First-principles data

Task: estimate the r2SCAN+rVV10 result for a free-standing (011) film of 8 cation layers cut from polar orthorhombic (Pca21) ZrO2 (polar axis c, 1×2 cell, with 3 × (OH⁻ added on the positive face and H⁺ added on the negative face) per 76 Å² cell) (remark: not checked against measurements; it may have no barrier to the lower form; sensitive to the arrangement of H; only metastable).
Answer: vacuum level at the polarization's positive face minus that at its negative face -0.03 eV

Q: What does HSE06 on r2SCAN+rVV10 geometries give for a free-standing (101) film of 8 cation layers cut from polar orthorhombic (Pca21) Hf0.5Zr0.5O2 (polar axis c, Hf and Zr in alternate planes, with 1 × (O replaced by 2 F) on each face per 37 Å² cell) (remark: not checked against measurements; it may have no barrier to the lower form; only metastable)?
A: The vacuum level at the polarization's positive face minus that at its negative face is -1.99 eV and the change in ionisation energy from the bare film (from the bulk band edge, mean of both faces) is 1.87 eV.

Q: What does LDA on r2SCAN+rVV10 geometries give for a free-standing (011) film of 4 cation layers cut from polar orthorhombic (Pca21) HfO2 (polar axis c, with 1 × (OH⁻ added on the positive face and H⁺ added on the negative face) per 37 Å² cell) (remark: not checked against measurements; sensitive to the arrangement of H)?
A: The vacuum level at the polarization's positive face minus that at its negative face is 0.99 eV.